First-principles data

Task: estimate the r²SCAN with half a core hole result for a random O atom in amorphous multicomponent oxide with In, Ga and Zn cations in a mole ratio of 1:1:4 (free of defects) (remark: such values missed their lab check; a learned potential made the glass).
Answer: 1σ of the O K-edge XANES centroid (N = 32 sites) 0.36 eV, O K-edge XAS centroid (528–548 eV, 1 eV broadening, calibrated to the measured ZnO peak), averaged over the 6 sites bonded to 1 Ga and 2 Zn 538.90 eV, O K-edge XAS centroid (528–548 eV, 1 eV broadening, calibrated to the measured ZnO peak), averaged over the 4 sites bonded to 1 Ga and 3 Zn 539.16 eV, intensity-weighted mean energy of O K-edge absorption in the 528–548 eV range, averaged over the 4 sites where the absorber bonds to 1 In, 1 Ga and 1 Zn, with spectra broadened by 1 eV and calibrated to the measured peak of ZnO 538.76 eV, O K-edge XAS centroid (528–548 eV, 1 eV broadening, calibrated to the measured ZnO peak), averaged over the 4 sites bonded to 1 In and 3 Zn 538.80 eV and E_centroid (O K-edge XAS, 528–548 eV, 1 eV broadening, calibrated to expt. ZnO peak, avg. of the 4 sites bonded to 4 Zn) 538.97 eV

Q: What does LAK with a full core hole on r²SCAN geometries give for a random O atom in InGaZnO4 (amorphous, low density, 5.53 g/cm³) (free of defects) (remark: such values missed their lab check; a learned potential made the glass)?
A: The 1σ of the O K-edge XANES centroid (N = 32 sites) is 0.18 eV, the O K-edge XAS centroid (528–548 eV, 1 eV broadening, calibrated to the measured ZnO peak), averaged over the 4 sites bonded to 2 In and 1 Ga is 538.45 eV, the intensity-weighted mean energy of O K-edge absorption in the 528–548 eV range, averaged over the 3 sites where the absorber bonds to 2 In, 1 Ga and 1 Zn, with spectra broadened by 1 eV and calibrated to the measured peak of ZnO is 538.37 eV, the O K-edge XAS centroid (528–548 eV, 1 eV broadening, calibrated to the measured ZnO peak), averaged over the 3 sites bonded to 2 In and 2 Zn is 538.26 eV, the intensity-weighted mean energy of O K-edge absorption in the 528–548 eV range, averaged over the 8 sites where the absorber bonds to 1 In, 1 Ga and 1 Zn, with spectra broadened by 1 eV and calibrated to the measured peak of ZnO is 538.51 eV and the intensity-weighted mean energy of O K-edge absorption in the 528–548 eV range, averaged over the 3 sites where the absorber bonds to 1 In, 1 Ga and 2 Zn, with spectra broadened by 1 eV and calibrated to the measured peak of ZnO is 538.63 eV.

Q: What does LAK with a full core hole on r²SCAN geometries give for a random O atom in amorphous InGaO_x (In/Ga = 3/1) (free of defects) (remark: such values missed their lab check; a learned potential made the glass)?
A: The 1σ of the O K-edge XANES centroid (N = 32 sites) is 0.26 eV, the O K-edge XAS centroid (528–548 eV, 1 eV broadening, calibrated to the measured ZnO peak), averaged over the 8 sites bonded to 2 In and 1 Ga is 538.36 eV, the E_centroid (O K-edge XAS, 528–548 eV, 1 eV broadening, calibrated to expt. ZnO peak, avg. of the 6 sites bonded to 3 In) is 538.11 eV, the O K-edge XAS centroid (528–548 eV, 1 eV broadening, calibrated to the measured ZnO peak), averaged over the 5 sites bonded to 3 In and 1 Ga is 538.30 eV, the E_centroid (O K-edge XAS, 528–548 eV, 1 eV broadening, calibrated to expt. ZnO peak, avg. of the 6 sites bonded to 4 In) is 538.29 eV and the O K-edge XAS centroid (528–548 eV, 1 eV broadening, calibrated to the measured ZnO peak), averaged over the 6 sites bonded to 1 In and 2 Ga is 538.51 eV.